DFT results

OCH₃-adsorbed α-cristobalite SiO₂ (101) surface, 4.9 single silanol groups/nm², not dissociated, surface concentration 0.61E14 cm-2; RPBE-D3//r2SCAN+rVV10 (remark: the same calculation in r2SCAN+rVV10 missed its lab check); electronic adsorption energy ΔE_ads, exothermic negative -0.46 eV
the reaction CH3NC(CH3)NCH2* → CH3NC(CH3)NCH* + H* on Co/Si-terminated CoSi(100); rev-vdW-DF2 (remark: not checked against measurements); surface reaction energy ΔE, each adsorbate in its own cell 0.49 eV
hydroxylated (-111) surface of monoclinic HfO₂ with 2.3 terminal and 2.3 bridging OH groups per nm², Hf atom (in C4H13HfN2; bonded to H and 2 N, and to 2 O of the surface) of the adsorbed product of the step O-Hf(NMe2)3* → O-HfH(NMe2)2* + MeN=CH2 (earlier: Hf(NMe2)4 binds at O-H and loses NMe2 as HNMe2), adsorbed at a surface density of 0.76 × 10¹⁴ per cm²; r2SCAN ΔSCF on r2SCAN+rVV10 geometries (remark: its lab check passed, but had no case like this; the product may have lower forms; less sure for a transition metal in a compound); EB(Hf 4f7/2) − EB(substrate Hf 4f7/2) -0.76 eV; initial-state contribution to the Hf 4f7/2 core-level shift relative to the substrate peak -0.78 eV; final-state relaxation term in BE(Hf 4f7/2) − BE(substrate Hf 4f7/2) 0.02 eV
bare C54-TiSi2(001), reaction Ru(tmm)(CO)3 → Ru(tmm)(CO)2* + CO* (with further changes of bonds; Ru(tmm)(CO)3 = tricarbonyl(trimethylenemethane)ruthenium), 1.57 nm² cell; RPBE//r2SCAN+rVV10 (remark: r2SCAN+rVV10 missed its lab check on barriers; a higher saddle may lie on the way; other bonds change too; the slab has a lower form); activation barrier relative to the adsorbed state 0.40 eV; transition-state energy referenced to the reactants at infinite separation -0.16 eV
rhombohedral barium metatitanate, C interstitial (Cᵢ); r²SCAN; net atomic charge of C from Bader analysis, defect charge state +4 2.27 e; net atomic charge of C from Bader analysis, defect charge state +2 1.33 e; net atomic charge of C from Bader analysis, defect charge state -1 -0.13 e; net atomic charge of C from Bader analysis, defect charge state -2 -0.34 e
a-WO₃ surface (4.1 OH nm⁻²) representing the native oxide of tungsten, reaction MoO2Cl2 → MoO2Cl* + Cl*, slab cell with a surface area of 1.46 nm²; HSE06-D3(BJ)//r2SCAN+rVV10 (remark: r2SCAN+rVV10 missed its lab check on barriers; one patch of a glass that a learned potential made; the saddle may be that of another motion); activation barrier relative to the adsorbed state 0.45 eV; transition-state energy referenced to the reactants at infinite separation -0.42 eV
clean ruthenium (0001) surface, reaction HfCp2Me2 → Hf(C5H5)Me2* + C5H5* (HfCp2Me2 = bis(cyclopentadienyl)dimethylhafnium), slab cell with a surface area of 1.01 nm²; RPBE//r2SCAN+rVV10 (remark: r2SCAN+rVV10 missed its lab check on barriers; a higher saddle may lie on the way); transition-state energy referenced to the reactants at infinite separation 1.24 eV
NH₂/NH-terminated β-Si₃N₄(0001) (6.0 NH₂/nm², 6.0 NH/nm²), etch step (*N)2(*NH)SiBr + HF(g) + H2O(g) → (*N)2SiBrF···*NH2 + H2O(g) (HF adding across the Si-N back bond (to *NH), with H2O as the proton's relay), 1.50 nm² slab model; r2SCAN+rVV10 (remark: other bonds change too; the product isn't quite the equation's); ZPVE term in ΔEr (sep. reactants → sep. products) 0.13 eV
tetragonal moly disilicide (I4/mmm), Na diffusion via vacancies, on the Si sublattice, in a pair with one Si vacancy; optB86b-vdW on r2SCAN geometries (remark: not checked against measurements; activation energies built on it missed their lab check); migration energy in the (001) plane 0.93 eV; upper limit on the migration energy for diffusion in all three dimensions 1.60 eV; E_saddle,max (solute hops) − E_min (solute–vacancy pair) 0.22 eV
monoclinic indium gallium zinc oxide (P2/m), F–F defect pair (Fᵢ–Fᵢ), ordered cations, ground-state configuration in each charge state; HSE (remark: not checked against measurements); relaxation volume in charge state 0 18.4 Å³; strain derivative of the formation energy in charge state 0 under tensile biaxial strain in the (001) plane -303 meV/%; ∂E_form/∂ε for [100] uniaxial loading with free lateral relaxation, tensile strain positive, charge 0 -50 meV/%
amorphous carbon hydrogenated to 36 at.% H (model composition C₉₆H₅₄), one CO2 molecule; transition-state theory on rev-vdW-DF2 on r2SCAN+rVV10 geometries (remark: not checked against measurements; the glass is a bond-switching model; for the intact gas, which may also react with the glass; uncertain by an order of magnitude or more; a real film may be far more permeable); log10 of the permeability coefficient in mol/(m·s·Pa) at infinite dilution and 200 °C, median over 5 simulation cells -37.7; log10 of the permeability coefficient in mol/(m·s·Pa) at infinite dilution and 400 °C, median over 5 simulation cells -31.2
OCHNCHC(O)O adsorbed on Cu(111); rev-vdW-DF2 (remark: this method missed its lab check); formation energy with H₂O(g), CH₄(g), NH₃(g) and H₂(g) as reference species 5.66 eV
adsorbate-free W(110) against non-crystalline Si₃N₄ with 4.3 NH₂ and 4.3 NH per square nanometre, initial uptake of TaCl5 after the inhibitor (dimethylamino)trimethylsilane (100 Pa; a layer with a one-molecule gap in each cell wherever it stays), precursor pressure of 10 Pa; transition-state theory on optB88-vdW//r2SCAN+rVV10 (no better than guessing on published processes) (remark: r2SCAN+rVV10 missed its lab check on sticking probabilities; first steps on ideal surfaces, not a film's selectivity; one patch of a glass that a learned potential made; the slab has a lower form; this approach missed its lab check on selectivity; uptake on W(110) may be too high); log10 of the relative uptake rate on W(110) versus Si₃N₄ at 250 °C 0.0; log10 of the relative uptake rate on W(110) versus Si₃N₄ at 400 °C 0.0; log10 of the relative uptake rate on W(110) versus Si₃N₄ at 550 °C 0.1
H₃O⁺-assisted Si–N scission of Si(OSiH₃)(NH₂)₂-NHSiH₃ (SiON cluster model) by HF in water, explicit solvation by 3 extra waters, 1 molar etchant in preassociated form, associative channel; PBE0-D3(BJ)/SMD//B3LYP-D4 (remark: this method missed its lab check; probably overstates the barrier, as another protonated group would leave first; ωB97M-V's Si-N barriers are far below those from measured etch rates); Gibbs energy of activation at 25 °C taken as the largest increase from the reactants or any preceding minimum 25.9 kJ/mol; log10 of the Eyring rate constant per bond (s⁻¹) at 25 °C and 1 M preassociated etchant 8.3
211 MAX phase vanadium aluminium carbide; r²SCAN; lattice parameter a 2.885 Å; lattice constant c 13.119 Å [lab value: a = 2.91, c = 13.1 Å (MAX phase, single crystal)]
t-ZrO₂:Be (P42/nmc) with 3.12% Be on the cation sublattice and 1.56% charge-compensating V_O on the O sublattice, epitaxially strained to the (111) plane of the polar phase at -2% biaxial strain, in its own lowest-energy orientation, single Zr₃₁BeO₆₃ SQS; r2SCAN+rVV10 (remark: not checked against measurements); calculated band gap Eg (counting any defect levels) 4.54 eV
dissociative electron attachment to gas-phase RuF(CO) producing RuF⁻ and CO; r2SCAN-D4//ωB97X-D3(BJ) (remark: not checked against measurements); Eth (thermochemical, 0 K) 1.01 eV
the reaction CF2O* → CFO* + F* on Rh(111); harmonic transition-state theory on optB88-vdW//rev-vdW-DF2 (remark: the same calculation in rev-vdW-DF2 missed its lab check on barriers; no saddle was found on the path); log10(kf/s⁻¹) at 200 °C 12.5; log10(kf/s⁻¹) at 300 °C 12.8; log10(kf/s⁻¹) at 400 °C 13.0; log10 of the reverse rate constant in s⁻¹ at 300 °C, per site at unit coverages 6.8; base-10 logarithm of the reactive sticking coefficient at 300 °C -0.1
gas-phase reaction Hf(CH3O)(MeCp)2(CH3) + HOSiH2OSiH2OH → Hf(OSiH2OSiH2OH)(CH3O)(MeCp)(CH3) + MeCpH, second reactant: a molecular model of a pair of neighbouring silanols; surface modeled: silica; MeCpH: 1-methylcyclopentadiene; ωB97X-D3(BJ) (remark: the new group bends back onto the metal, which a surface may not allow); ΔS_rxn at 298 K and 1 bar -5.6 J/(mol K); zero-point energy correction to the reaction enthalpy -2.3 kJ/mol
interstitial H near the interface of monoclinic HfO2(001) on amorphous SiO2, 3.2 Å into the amorphous SiO2 from interface 2, bonded to 1 O at charge +1, bonded to 1 Si at charge -1; HSE (remark: one site in one model; its depth differs with its charge; this method missed its lab check; includes rebonding); ΔQ (+1/-1) 12.0 amu^½ Å
monoclinic zirconium(IV) oxide (P2₁/c), vacancy–Si defect pair (VO–SiZr), charge-state-specific ground-state geometry; r²SCAN (remark: its two charges lie on unlike sites or axes; not checked against measurements); ε(0/+2) − Ev 3.32 eV; pressure coefficient of the energy separation from the VBM up to the (+2/0) level 16 meV/GPa; pressure derivative of the (+2/0) level depth below the conduction-band minimum -15 meV/GPa
carbon-doped oxide (SiCOH) with two CH3 for every three Si (amorphous Si₂₇C₁₈O₄₅H₅₄ model), reaction Si-CH3 + H2O → Si-OH + CH4 of one molecule with one Si-CH3 bond, one site picked for a low-lying product, d(Si–C) = 1.84 Å, attacked Si bound to 3 O + 1 C, leaving C to 3 H + 1 Si, ∠Si–C–X = 107°, 112°, 113°; r2SCAN+rVV10 (remark: barely checked against measurements; the glass is a bond-switching model; probably about 0.2 eV too low, to judge by coupled cluster on molecules); TS energy (relative to the isolated molecule and bare glass) 1.89 eV; reaction barrier measured from the molecule's most stable state beside the bond 2.13 eV
adsorbate-free (111) surface of CoSi₂ with Si/Co/Si as its top three atomic layers, C atom (bonded to 3 F, and to Si of the surface) of intact adsorbed CF3, adsorbed at a surface density of 0.91 × 10¹⁴ per cm²; PBEsol ΔSCF on r2SCAN+rVV10 geometries (remark: its lab check passed, but had no case like this; at best metastable, as a reacted form is lower); C 1s binding energy (referenced to the Fermi level, calibrated to one measured line) 289.71 eV
an isolated pair of neutral H and Xe atoms, lowest electronic state found, relative to the separate atoms; scalar-relativistic PBE0 (remark: not checked against measurements); V(r = 0.6 Å) 85.99 eV; V(r = 0.7 Å) 54.80 eV; V(r = 0.8 Å) 35.38 eV; V(r = 0.9 Å) 23.12 eV; V(r = 1 Å) 15.43 eV; V(r = 1.1 Å) 10.55 eV
gas-phase dissociation SiH(OMe)⁻ → Si(OMe) + H⁻; ωB97M-V//ωB97X-D3(BJ) (remark: not checked against measurements); dissociation energy (T = 0 K) 2.73 eV
the reaction Ti(NH)F3* + H* → Ti(NH)F2* + HF* on N/Ti-terminated TiN(100); harmonic transition-state theory on r2SCAN+rVV10//rev-vdW-DF2 (remark: the same calculation in rev-vdW-DF2 missed its lab check on barriers; freeing the products takes more than this barrier; only an estimate, as no saddle converged; a reactant or product has no intact minimum); base-10 logarithm of the per-site forward rate constant in s⁻¹ at 200 °C and unit coverages -8.3; base-10 logarithm of the per-site forward rate constant in s⁻¹ at 300 °C and unit coverages -4.5; base-10 logarithm of the per-site forward rate constant in s⁻¹ at 400 °C and unit coverages -1.8
tetragonal molybdenum boride Mo₃B₂ (P4/mbm); r2SCAN + Boltzmann transport (remark: this method missed its lab check); electrical resistivity due to phonon scattering at 295 K, current along a 18.9 μΩ cm; electrical resistivity due to phonon scattering at 295 K, current along c 27.6 μΩ cm; phonon-limited electrical resistivity at 295 K, averaged over directions 21.1 μΩ cm
substitutional C at a top-layer Si site of the Si-terminated Mo₃Si(110) surface; RPBE on rescaled rev-vdW-DF2 geometries (remark: the same calculation in rev-vdW-DF2 missed its lab check on pure metals); ΔE_sub for C replacing Si, with μ(C) = E(CH₄, gas) − 2 E(H₂, gas) and μ(Si) = E(solid Si) per atom 3.42 eV; E_segr from a like site at 3.2 Å depth to this site (negative if exothermic) -1.74 eV
Si(100)-(2×1), with one OH and one H on each dimer, and every OH on the same side of the row, reaction OH* + BuSH → SBu* + H2O (BuSH = butanethiol), 1.18 nm² cell, gas at 10 Pa; transition-state theory on HSE06-D3(BJ)//r2SCAN+rVV10 (remark: r2SCAN+rVV10 missed its lab check on sticking probabilities); base-10 logarithm of the per-site net rate in s⁻¹ at 150 °C, assuming no competing reactions -6.8; base-10 logarithm of the per-site net rate in s⁻¹ at 250 °C, assuming no competing reactions -5.9; base-10 logarithm of the per-site net rate in s⁻¹ at 350 °C, assuming no competing reactions -5.2; base-10 logarithm of the per-site net rate in s⁻¹ at 450 °C, assuming no competing reactions -4.7
gas-phase dissociation 1,3,5-C6H3F3 → C6H2F3 (SMILES Fc1[c]c(F)cc(F)c1) + H, parent molecule: 1,3,5-trifluorobenzene; PBE0-D3(BJ)//ωB97X-D3(BJ) (remark: not checked against measurements); energy required to break the bond at T = 0 K 4.93 eV
gas-phase dissociative ionization e⁻ + SiCpH2 → SiCpH⁺ + H + 2 e⁻; B2GP-PLYP-D3(BJ)//ωB97X-D3(BJ) (remark: not checked against measurements); Eth (thermochemical, 0 K) 9.58 eV
initially bare amorphous Al2O3, after replacing 7.2 O per nm² by 2 Cl each, reaction O(surface) + 2 HCl(g) → 2 Cl(surface) + H2O(g), 1.11 nm² cell; HSE06//r2SCAN+rVV10 (remark: not checked against measurements; a rebuilt layer, which a real surface needn't reach; one patch of a glass that a learned potential made); avg. reaction energy, zero to current coverage -0.48 eV; coverage-averaged reaction energy, 5.4 nm⁻² → this coverage -0.14 eV